First-principles data

We ran r2SCAN on Ga2SiTe (I-42d) (remark: doubtful: two programs disagree under PBEsol) and found that its lattice thermal conductivity κL along c at 300 K is 11.90 W/(m K) and its average κL at 300 K (isotopically pure) is 12.32 W/(m K).